{"compound": "La2MnO4", "space_group": "I4/mmm", "method": "PET-OMat-S (machine-learned potential)", "remark": "not the ground state", "Voigt–Reuss–Hill shear modulus [GPa]": 48.40, "Young's modulus E in the Hill approximation [GPa]": 127.8, "C11 [GPa]": 202.2, "C12 [GPa]": 137.6, "C13 [GPa]": 57.13, "C33 [GPa]": 177.7}
{"compound": "ZrVAl2", "space_group": "P4/mmm", "method": "MACE-MPA-0 (machine-learned potential)", "Voigt–Reuss–Hill shear modulus [GPa]": 51.58, "Young's modulus E in the Hill approximation [GPa]": 134.1, "C11 [GPa]": 154.9, "C12 [GPa]": 72.32, "C13 [GPa]": 100.1, "C33 [GPa]": 153.4}